Computed values

When hexagonal V₂InC in P6₃/mmc is calculated with DFT-PBEsol, the mean atomic volume is 13.0 Å3/atom.
When trigonal WMoS₃Se in P3m1 is calculated with r2SCAN+D3(BJ)-ATM, the wavenumber of the lowest-lying optical phonon at the Brillouin zone centre (negative if imaginary) is 24.68 cm⁻¹, the one-third of the trace of the high-frequency dielectric tensor is 11.42 and the mean long-wavelength refractive index is 3.380.
When hexagonal VSeS in P6̄m2 (on the lattice of WSeS) is calculated with DFT (LDA), the net magnetization is 0.19 Bohr magnetons per atom.
When orthorhombic ZrP₂S₆ in Fdd2 is calculated with DFT-PBEsol, the mean atomic volume is 27.5 Å3/atom.